Calculated properties

## t-ZrO₂ (101) slab in vacuum (P42/nmc, 6 cation layers), clean (1×2) slab, indexed to a 3.6 Å × 3.6 Å × 5.2 Å cell
r2SCAN+rVV10 results
remark: not checked against measurements; the k-mesh can miss a band edge
electron affinity measured from the bulk EC to the mean of the two surface vacuum levels: 2.95 eV

## isolated slab with 4 metal-atom layers built from bulk ferroelectric Pca21 HfO₂ in the (010) orientation, polar axis [001], no adsorbates
one-shot HSE06 on r2SCAN+rVV10 orbitals and geometries results
remark: not checked against measurements; it may have no barrier to the lower form; only metastable; the k-mesh can miss a band edge
electron affinity measured from the bulk EC to the mean of the two surface vacuum levels: 2.33 eV

## isolated slab with 8 metal-atom layers built from bulk ferroelectric Pca21 Hf₀.₅Zr₀.₅O₂ in the (101) orientation, polar axis: c, cation order: alternating Hf/Zr planes, cell: 1×2 (74 Å²), adsorbates per cell: 1 OH⁻ (positive face) and 1 H⁺ (negative face)
one-shot HSE06 on r2SCAN+rVV10 orbitals and geometries results
remark: not checked against measurements; sensitive to the arrangement of H; the k-mesh can miss a band edge
electron affinity from the bulk CBM at the positive polar surface: 1.21 eV
bulk-based EA of the negatively polarized surface: 1.90 eV

## freestanding (001)-oriented brookite (Pbca) TiO₂ film 6 cation layers thick, orientation given for a 9.2 × 5.4 × 5.1 Å bulk cell, each surface carrying 7 adsorbed H₂O per 50 Å²
one-shot HSE06 on r2SCAN+rVV10 orbitals and geometries results
remark: not checked against measurements; some molecules are loosely bound and turn easily; sensitive to the arrangement of H; one-shot gaps come out too wide in this compound; the k-mesh can miss a band edge
electron affinity E_vac − EC (avg. of both sides): 3.27 eV
computed band gap (counting any surface states): 4.3 eV